Computed values

β-Si3N4(0001) surface with 6.0 F atoms and 6.0 NH groups per nm², etch step (*N)SiF3 + H(g) → *N• + SiHF3(g) (H• breaking the last Si-N back bond, from the Si side; once the site has reacted with 2 HF), 1.50 nm² supercell by transition-state theory on HSE06-D3(BJ)//r2SCAN+rVV10 (remark: this method missed its lab check on barriers; a lower path may exist; semilocal DFT tends to lower or remove radicals' barriers) => decadic logarithm of the barrier-crossing frequency per vacant site in s⁻¹ from the gas at 1 Torr and 25 °C -12.7, decadic logarithm of the barrier-crossing frequency per vacant site in s⁻¹ from the gas at 1 Torr and 250 °C -5.2, decadic logarithm of the barrier-crossing frequency per vacant site in s⁻¹ from the gas at 1 Torr and 600 °C -1.3
bare rutile SnO2(110), reaction Hf(NMe2)4 → Hf(NMe2)3* + NMe2* (dissociative adsorption), surface cell area 1.29 nm² by HSE06-D3(BJ)//r2SCAN+rVV10 (remark: not checked against measurements; its electronic state is in doubt; other bonds change too; sensitive to the slab's thickness) => reaction energy relative to the separated reactants -5.22 eV
amorphous InGaZnO4 (cooled at 270 K/ps), H atom (neighbours Ga at 1.51 Å (which has 3 O); nearest O at 2.24 and 2.64 Å) at an O vacancy with one H 4.0 Å away (charge -1; as H on metal; the missing O was bonded to 2 In and 1 Ga; the metals nearest to the vacant site are Zn at 1.7 Å, In at 2.0 Å, In at 2.5 Å, Zn at 3.0 Å and Ga at 3.5 Å) by DFT-r2SCAN (remark: such values missed their lab check, which had only other elements; a learned potential made the glass; it may ionize in a larger cell; metals trap two of the electrons, and in HSE06 such forms are almost never as stable as charge +1) => ²H C_Q 0.096 MHz, asymmetry parameter of the nuclear quadrupole interaction 0.05
InN (P63mc) with Te on 6.25% of the N sites (2.0×10²¹ cm⁻³), periodic array of neutral dopants, at the undoped r2SCAN lattice, no spin-orbit coupling by HSE06 on r2SCAN geometries (remark: not checked against measurements) => number of delocalised electrons contributed per dopant 1, calculated host E_g without dopants 0.668 eV
low-density non-crystalline SiO2, reaction Si-O + NH3 → Si-NH2 + H-O of one molecule with one Si-O bond, attack on Si bonded to 4 O, cleaving one typical 1.63 Å bond to O that bridges 2 Si at 127° by PBE0-D3(BJ) on r2SCAN+rVV10 geometries (remark: the same calculation in r2SCAN+rVV10 missed its lab check on reaction energies; the glass is a bond-switching model) => E(product) − E(empty glass) − E(free molecule) 0.71 eV
gallium zinc oxide (amorphous, 5 Ga per 1 Zn), Ga atom (bonded to 5 O; 3.50 Å from the defect) at an O vacancy (charge 0; the missing O was bonded to 3 Ga; nearest metals Ga at 1.3 Å, Ga at 1.4 Å, Ga at 3.0 Å, Ga at 3.2 Å and Ga at 3.5 Å) by HSE06 on r2SCAN geometries (remark: such values missed their lab check; a learned potential made the glass; includes a lasting rearrangement of the glass) => ⁷¹Ga quadrupolar coupling constant C_Q 10.7 MHz
V_O + H near the interface of a-La2O3 on a-HfO2, 0.5 Å into the a-HfO2 from interface 1 by TASK (remark: one site in one model; a metastable level in HSE06; the same calculation in HSE06 missed its lab check) => (+1/0) charge transition level above the VBM of amorphous La2O3 3.83 eV, (0/-1) charge transition level above the VBM of amorphous La2O3 3.54 eV
initially bare Ru(10-10), after adsorbing 8.7 N per nm², removal of one surface atom as Ru(g), 0.92 nm² cell by rev-vdW-DF2//r2SCAN+rVV10 (remark: not checked against measurements; an upper bound; its electronic state is in doubt; r2SCAN+rVV10's magnetism here may be an artefact) => E_removal (easiest site found, any ligands from the surface) 8.14 eV
a Si vacancy with added 2 H near the interface of Si4O5N2 on Si(001), 1.0 Å into the Si from interface 1 by DFT-HSE06 (remark: one site in one model; includes a wider rearrangement of the stack; not checked against measurements) => binding energy (positive if bound) relative to 2 separate atoms of interstitial H 5.5 Å into the Si (Fermi level at the VBM of Si) 2.91 eV, binding energy (positive if bound) relative to 2 separate atoms of interstitial H 5.5 Å into the Si (Fermi level at mid-gap of Si) 4.43 eV, binding energy (positive if bound) relative to 2 separate atoms of interstitial H 5.5 Å into the Si (Fermi level at the CBM of Si) 4.38 eV
solution-phase process H2O2 + [SiF3(SiH2BH3)]⁻ → H2O + [SiF3(OSiH2BH3)]⁻ (solvent: water), 1 M undissociated species in pure water, implicit solvent only by PBE0-D3(BJ)/SMD//B3LYP-D4 (remark: checked against only a few measurements) => Gibbs free energy of reaction at 25 °C -501.2 kJ/mol
aqueous Ga–As oxidation reaction between H2O2 and the Ga(OH)2(H2O)–AsH2 molecular cluster model of GaAs, cluster-continuum, 1 added explicit waters, etchant at 1 M, stepwise oxidative path by LC-ωPBE-D3(BJ)/SMD//B3LYP-D4 (remark: this method missed its lab check; includes the metal's uptake of water; the metal may hold too few waters) => Gibbs energy of the first transition state relative to the separated reactants (Ga-O forms and Ga-O breaks, 25 °C) 45.0 kJ/mol, Gibbs free energy at 25 °C of intermediate Int1 (after the metal binds a new ligand other than water, before bond cleavage) referenced to the infinitely separated reactants 29.2 kJ/mol, ΔG‡ of TS2 (3 H transfers) measured from the separated reactants at 25 °C 74.5 kJ/mol, free energy of intermediate 2, with the bond unbroken and a new non-aqua ligand on the metal centre, relative to the isolated reactants at 25 °C 27.2 kJ/mol, free energy of transition state 3 relative to the isolated reactants, As-O bond forming while the Ga-As and O-O bonds break with H transfer, 25 °C 132.9 kJ/mol
gaseous V(OH)2, name: dihydroxovanadium by binary-encounter-Bethe (BEB) theory on G0W0 levels//ωB97X-D3(BJ) (remark: not checked against measurements) => k_iz (Maxwellian, T_e = 2 eV) 3.7e-16 m³/s, k_iz (Maxwellian, T_e = 3 eV) 2.4e-15 m³/s, k_iz (Maxwellian, T_e = 5 eV) 1.3e-14 m³/s, k_iz (Maxwellian, T_e = 10 eV) 6.1e-14 m³/s